Computed values

A substitutional cadmium dopant (Cd_C) in carbon (space group Fd-3m) (net charge -2 e) was studied in r²SCAN, where its off-center displacement of Cd equals 0.00 Å.

Within r²SCAN, cadmium on the magnesium site (Cd_Mg) in periclase (magnesium oxide) (uncharged) is found to have an off-center displacement of Cd of 0.00 Å.